Q: What does DFT (r2SCAN) give for Cr2MnTe4 [#43]?
A: The density of states at the Fermi level with spin-orbit coupling is 0.38 per eV per atom.

Task: estimate the DFT (r2SCAN) result for Y6P5S [#12].
Answer: real part of the dielectric constant at a wavelength of 633 nm 10 and imaginary part of the dielectric function at 633 nm 7.1

Q: What does r2SCAN + SOC give for TiLiCsBr6 [#149]?
A: The SOC-induced valence-band spin splitting is 4 meV and the spin splitting of the conduction band is 0.00 meV.

Task: estimate the DFT (r2SCAN) result for Ga16Pd7Hf6 [#225].
Answer: mean Bader basin volume V_Bader of Hf 16.1 Å^3, mean Bader basin volume V_Bader of Pd 18.7 Å^3 and mean Bader basin volume V_Bader of Ga 15.2 Å^3

Task: estimate the DFT (r2SCAN) result for GaZn3Ni4 [#51].
Answer: PDOS(EF) of nickel 3d orbitals per eV per atom of Ni 0.41, PDOS(EF) of zinc 3d orbitals per eV per atom of Zn 0.011, PDOS(EF) of gallium 4s orbitals per eV per atom of Ga 0.038 and PDOS(EF) of gallium 4p orbitals per eV per atom of Ga 0.31

Task: estimate the r2SCAN+U+rVV10 result for MoFr2Cl6 [#225].
Answer: n-type DOS effective mass 5.1 m_0, conduction band effective density of states Nc at 300 K 2.9e+20 per cm³, energy separation to the next conduction band of the same spin 2.17 eV, ΔE from CBM to opposite-spin CBM 1.19 eV, hole eff. mass 4.9 m_0 and density-of-states mass md* for holes 5.4 m_0

Task: estimate the DFT (r2SCAN) result for RuK2Te3O12 [#166].
Answer: number of 5p electrons per tellurium atom in filled states 1.2, tellurium 5p band centre (filled states only, valence band top at zero) -7.13 eV, number of 2p electrons per oxygen atom in filled states 4.9 and oxygen 2p band centre (filled states only, valence band top at zero) -3.87 eV

Q: What does r2SCAN+rVV10 give for K2SnAsH [P21/m]?
A: The E(VB) − E(VB−1) is 0.94 eV.